Computed values

The (112) facet of ScV2Ga4 (I4/mmm, tetragonal) was studied in r2SCAN meta-GGA, where its electron work function equals 4.2 eV.
Within r2SCAN meta-GGA, the (010) facet of MnPd2 (Pnma, orthorhombic) is found to have an electron work function of 4.5 eV.
Within r2SCAN meta-GGA, the (10-13) surface of Ti9O2N4 (P-3c1) is found to have an electron work function of 3.2 eV.
Within r2SCAN meta-GGA, the (201) facet of LuRuGe (Pnma, orthorhombic) is found to have an electron work function of 3.7 eV.
The (021) facet of Zr4Zn2O (Pbam, orthorhombic) was studied in r2SCAN meta-GGA, where its electron work function equals 3.5 eV.
Within r2SCAN meta-GGA, the (331) facet of Co2CrAl (Fm-3m, cubic) is found to have an electron work function of 4.3 eV.
Within r2SCAN meta-GGA, the (110) facet of Zr2Ir (I4/mcm, tetragonal) is found to have an electron work function of 3.4 eV.
The (001) facet of Ti5SnSb2 (I4/mcm, tetragonal) was studied in r2SCAN meta-GGA, where its electron work function equals 3.8 eV.